Computed values

bare (0001) surface of α-Al$_2$O$_3$, surface Al atom (bonded to 3 O, and to I of the adsorbate; 0.5 Å above the adsorbate-free surface's top heavy atom) beside reacted HfI4 (split into HfI3 (on Al and O) and I (on Al)), coverage 0.73 × 10¹⁴ cm⁻² by PBEsol ΔSCF on r2SCAN+rVV10 geometries (remark: its lab check passed, but had no case like this; other products may be lower) → Al 2p3/2 BE shift from the substrate signal -0.79 eV